HfTiN2 (space group Pmmn) was studied in PBE, where its enthalpy of formation equals -1.73 eV/atom.

A neutral La-on-Fe antisite in LaFeSi (space group P4/nmm) (24-atom cell) was studied in PBE, where its density of states N(E) averaged over approximately EF ± 0.4 eV equals 0.845 states/eV per atom, its spin polarization around the Fermi energy equals -5.34 %, its total magnetic moment per cell equals 1.762 μB and its largest local spin magnetic moment μ_spin equals 0.735 μB.

a rutile germanium oxide(110) slab (space group #136) (slab thickness = 12.5 Å) was studied in PBE+D3(BJ), where its CBM depth below vacuum equals 6.40 eV.

As measured, PbS (Fm-3m) has an electron affinity of 4.6 eV (300 K). Within HSE06, a (001)-oriented surface of galena (lead sulphide) (slab thickness = 14.8 Å) is found to have a CBM depth below vacuum of 3.36 eV.

In substituting for Ga (site 1 of 2) in GaAl2N3 (space group Pm) (1 in 4) was studied in MACE-MPA-0 (machine-learned potential), where its substitution energy equals 1.66 eV.

a 4H-silicon carbide(10-10) slab (5.4 Å thick hydrogen-passivated film) was studied in PBE, where its surface energy referenced to the bulk and molecular H₂ equals -0.068 J m-2.

Cl replacing S (Cl_S) (site 2 of 4) in ordered ZnS₀.₈Se₀.₂ (space group #160) (25% Cl substitution) was studied in PBE+D3 (remark: doubtful), where its total magnetic moment per cell equals 0.141 μB and its largest local spin magnetic moment μ_spin equals 0.026 μB.

In experiments on Tc (P63/mmc), the work function is 4.88 eV (polycrystal). a hcp technetium(10-10) slab (space group #194) (slab thickness = 14.1 Å) was studied in rev-vdW-DF2, where its WF equals 4.80 eV.